formula & symmetry & system & theory & lowest photon energy hν with α ≥ 10 μm⁻¹ [eV] & reflectance at 589 nm [%] & refractive index n (λ = 589 nm) & extinction coefficient κ (λ = 589 nm) & refractive index n (λ = 193 nm) & extinction coefficient κ (λ = 193 nm) & measured \\
\hline
trigonal InHgGaF$_6$ & P312 & - & r2SCAN & 1.977 & 22.18 & 2.413 & 0.868 & 1.283 & 0.796 & - \\
beta-PbO & Pbcm & +2% uniaxial strain along [010], other dimensions held & rev-vdW-DF2 & 2.581 & 26.85 & 3.151 & 0.012 & 1.694 & 1.662 & unstrained PbO (massicot, Pbcm): refractive index = 2.51 (at 589 nm) \\
monoclinic Ba$_2$Sc$_2$O$_5$ & C2/m & - & r2SCAN & 4.867 & 11.76 & 2.044 & 0.000 & 2.517 & 1.065 & - \\
Bi2O2Te & I4/mmm & - & r2SCAN & 1.675 & 40.62 & 4.313 & 0.908 & 1.247 & 1.945 & - \\
monoclinic Ca$_4$HfPtO$_8$ & P2/m & -1.5% biaxial strain in the (010) plane & PBEsol & 3.388 & 16.74 & 2.385 & 0.021 & 2.209 & 1.095 & - \\
monoclinic AgVO$_3$ & C2/m & - & HSE06 & 3.505 & 16.48 & 2.367 & 0.000 & 2.092 & 1.030 & - \\
tetragonal Ba$_2$AgLiTe$_2$F$_2$ & P$\bar{4}$m2 & +4.5% shear strain between [001] and [100] & GW (G0W0 from HSE06) & 4.135 & 15.34 & 2.288 & 0.000 & 2.048 & 2.117 & - \\
hexagonal WSi2 & P6222 & +1% uniaxial strain along [0001] & SCAN & 1.410 & 55.33 & 6.144 & 1.993 & 2.527 & 3.609 & unstrained WSi2 (C11b, I4/mmm): refractive index = 3.369 (single crystal, at 400 nm, along c, reflectivity and ellipsometry) \\
tetragonal CsKCu$_2$C$_4$ & P4/mmm & - & HSE06 & 3.108 & 10.88 & 1.985 & 0.000 & 1.267 & 0.353 & - \\
orthorhombic CsGaSe$_2$ & Immm & at 8 GPa & TPSSh & 3.801 & 17.95 & 2.470 & 0.000 & 2.633 & 1.828 & - \\
tetragonal Ca$_3$In$_2$O$_6$ & I4/mmm & at 6 GPa & r2SCAN & 4.579 & 11.58 & 2.032 & 0.000 & 2.437 & 0.778 & - \\
cubic KBaP & F$\bar{4}$3m & - & SCAN+rVV10 & 2.269 & 26.64 & 3.104 & 0.288 & 1.408 & 0.947 & - \\